1. aminated monoclinic HfO2(001), with 3.8 bridging NH2 and 3.8 bridging OH per nm², then modified (added HF: 0.9 per nm²), recoil ejection of F from the surface, F recoil perpendicular to and away from the surface, site 1.60 Å below the outermost atom, 2 F–Hf surface bonds, cell area 1.06 nm², 0 K: r2SCAN molecular dynamics (remark: not checked against measurements; the fragment may still share charge with the slab where its flight was stopped; from the kinematics of one elastic head-on hit from behind, so not a sputtering threshold) minimum He ion energy to give the threshold recoil 17.0 eV, minimum Ne ion energy to give the threshold recoil 9.81 eV, minimum Ar ion energy to give the threshold recoil 11.2 eV, minimum Kr ion energy to give the threshold recoil 16.3 eV, minimum Xe ion energy to give the threshold recoil 22.2 eV, minimum electron energy to give the threshold recoil 78.8 keV